First-principles data

Formula; Case; Theory; Result
pre-reaction complex in the gas-phase reaction of HfI4 with Si(OH)(CH3)(OSiH3)2 to give Hf(OSi(CH3)(OSiH3)2)I3 and HI; "singlet; second reactant: a molecular model of a silanol beside a methyl; surface modeled: a low-k organosilicate"; ωB97X-D3(BJ); "d(H–I) for the bond formed by the reaction 2.70 angstrom; Mayer bond order (MBO) of the H–I bond created during the reaction 0.06"
transition state for formation of Cu(SiH3) and HI from CuI and SiH4 by homogeneous vapor-phase silylation; singlet PES; ωB97X-D3(BJ); "length of the forming H–I bond 2.12 angstrom; Mayer bond order between the bond-forming H and I atoms 0.30"
reactant adduct in the vapor-phase protolysis step CuI + N2H4 → Cu(NH2NH) + HI; S = 0; ωB97X-D3(BJ); "d(H–I) for the bond formed by the reaction 4.74 angstrom; Mayer bond order (MBO) of the H–I bond created during the reaction 0.00"
reactant-complex minimum on the gas-phase potential energy surface for HfI4 + HOSiH2OSiH2OH → Hf(OSiH2OSiH2OH)I3 + HI; "singlet; path: proton relay through the neighboring OH; second reactant: a molecular model of a pair of neighbouring silanols; surface modeled: silica"; ωB97X-D3(BJ); "d(H–I) for the bond formed by the reaction 2.72 angstrom; Mayer bond order (MBO) of the H–I bond created during the reaction 0.04; d(H–O) for the bond formed by the reaction 3.31 angstrom; Mayer bond order (MBO) of the H–O bond created during the reaction 0.00"